First-principles data

[ωB97M-V without VV10//ωB97X-D3(BJ)] gaseous RuF2, name: ruthenium difluoride (remark: not checked against measurements): mean static electronic polarizability = 4.79 Å³
[ωB97M-V without VV10//ωB97X-D3(BJ)] gaseous B(SH)2, name: bis(sulfanyl)boron (remark: not checked against measurements): mean static electronic polarizability = 9.05 Å³
[ωB97M-V without VV10//ωB97X-D3(BJ)] gaseous Mg(thd), name: (2,2,6,6-tetramethyl-3,5-heptanedionato)magnesium (remark: not checked against measurements): mean static electronic polarizability = 29.3 Å³
[ωB97M-V without VV10//ωB97X-D3(BJ)] gaseous GeF4(OH2), name: aquatetrafluorogermanium (remark: not checked against measurements): mean static electronic polarizability = 5.44 Å³
[ωB97M-V without VV10//ωB97X-D3(BJ)] gaseous Mo(CF3)F5, name: pentafluoro(trifluoromethyl)molybdenum (remark: not checked against measurements): mean static electronic polarizability = 9.66 Å³
[ωB97M-V without VV10//ωB97X-D3(BJ)] gaseous SiMe3(OPh), name: trimethyl(phenoxy)silane (remark: not checked against measurements): mean static electronic polarizability = 20.0 Å³
[ωB97M-V without VV10//ωB97X-D3(BJ)] gaseous TiF4(SMe2), name: (dimethyl sulfide)tetrafluorotitanium (remark: not checked against measurements): mean static electronic polarizability = 12.2 Å³
[ωB97M-V without VV10//ωB97X-D3(BJ)] gaseous ScCl2(SH), name: dichloro(sulfanyl)scandium (remark: not checked against measurements): mean static electronic polarizability = 12.6 Å³
[ωB97M-V without VV10//ωB97X-D3(BJ)] gaseous OsOCl3, name: trichlorooxoosmium (remark: not checked against measurements): mean static electronic polarizability = 13.1 Å³
[ωB97M-V without VV10//ωB97X-D3(BJ)] gaseous WCp(CO)2, name: dicarbonyl(cyclopentadienyl)tungsten (remark: not checked against measurements; a ground state's spin is unsure): mean static electronic polarizability = 18.6 Å³
[ωB97M-V without VV10//ωB97X-D3(BJ)] gaseous Ru(CO)3(NMe3), name: tricarbonyl(trimethylamine)ruthenium (remark: not checked against measurements): mean static electronic polarizability = 19.7 Å³
[ωB97M-V without VV10//ωB97X-D3(BJ)] gaseous InI3, name: indium triiodide (remark: not checked against measurements): mean static electronic polarizability = 21.8 Å³
[ωB97M-V without VV10//ωB97X-D3(BJ)] gaseous Si2H6, name: disilane (remark: not checked against measurements): mean static electronic polarizability = 9.16 Å³
[ωB97M-V without VV10//ωB97X-D3(BJ)] gaseous ZrEt4, name: tetraethylzirconium (remark: not checked against measurements): mean static electronic polarizability = 22.3 Å³
[ωB97M-V without VV10//ωB97X-D3(BJ)] gaseous TiMe2, name: dimethyltitanium (remark: not checked against measurements): mean static electronic polarizability = 12.8 Å³
[ωB97M-V without VV10//ωB97X-D3(BJ)] gaseous SeO(OH), name: hydroxooxoselenium (remark: not checked against measurements): mean static electronic polarizability = 5.25 Å³